DFT results

DFT (PBE) predicts that trigonal Bi2Se (P-3m1) (remark: doubtful) has a density of states within about 0.4 eV of the Fermi level of 0.470 states/eV per atom.
SevenNet-0 (machine-learned potential) predicts that zinc-blende magnesia has an energy of formation of -2.63 eV/atom. When MgO (NaCl type, Fm-3m) is measured, the formation enthalpy is -601.7 kJ/mol (298 K).
PET-OMAD-S (machine-learned potential) gives hexagonal ZrTiN2 (P-6m2) ((0001) in-plane biaxial strain of -0.75%) a volume of 10.4 Å³/atom.
r2SCAN+D3(BJ)-ATM gives orthorhombic PNbO4 (Cmcm) a lowest optical phonon at the zone centre (negative if imaginary) of -318.7 cm⁻¹.